Simulation summary

* elementary step Ru(CO)* + * → Ru* + CO* on Ru(0001): rev-vdW-DF2 (remark: this method puts whole depositions too far uphill) reaction energy with each species adsorbed separately -0.19 eV
* fragmentation (CH3)2NNH2(a) → N(CH3)2(a) + NH2(a) on (10-11)-oriented ε-TaN with nitrogen termination: rev-vdW-DF2 (remark: not checked against measurements) reaction energy with each species adsorbed separately -3.23 eV
* dissociation of adsorbed H2O2 into 2 adsorbed OH on Rh(111): RPBE//rev-vdW-DF2 (remark: not checked against measurements) reaction energy with each species adsorbed separately -2.35 eV
* the reaction CH2CC* → CHCC* + H* on Si-terminated TaSi2(10-12): RPBE//rev-vdW-DF2 (remark: not checked against measurements; the surface itself rearranges) reaction energy with each species adsorbed separately -0.13 eV
* the reaction Mo(PhEt)2* + O* → Mo(PhEt)* + cyclo[C(CH2CH3)(O)CHCHCHCHCH]* on Mo(110), PhEt: ethylbenzene: optB88-vdW//rev-vdW-DF2 (remark: this method puts whole depositions too far uphill) reaction energy with each species adsorbed separately -1.36 eV
* Si(111) with one Br on each top Si atom, etch step (*Si)2SiBr2 → the surface without it + SiBr2(g) (SiBr2 leaving; once the site has reacted with 1 HBr), A = 1.15 nm² per surface cell: HSE06-D3(BJ)//r²SCAN+rVV10 (remark: r2SCAN+rVV10 missed its lab check on desorption; includes the strain of a crowded layer; other bonds change too) ΔE_rxn including desorption of the products 1.33 eV, product desorption energy 0.65 eV
* reaction NiCl2* + SiCl3* → NiCl* + SiCl4* on Ni-terminated δ-Ni2Si(100) (axes b < a < c): r²SCAN+rVV10//rev-vdW-DF2 (remark: this method puts whole depositions too far uphill) reaction energy with each species adsorbed separately 0.93 eV
* amorphous SiO2 surface bearing 4.1 OH groups per nm², reaction O-H* + Ru(EtCp)2 → O-Ru(EtCp)* + EtCpH (Ru(EtCp)2 = bis(ethylcyclopentadienyl)ruthenium) at a full inhibitor layer of pivalic acid (bound by tBuCOOH + OH* → C5H9O2* + H2O; 2.8 per nm²), less one molecule per cell,, slab cell with a surface area of 1.45 nm²: HSE06-D3(BJ)//r²SCAN+rVV10 (remark: not checked against measurements; one patch of a glass that a learned potential made; the slab has a lower form) energy change of reaction from isolated reactants to adsorbed products 0.72 eV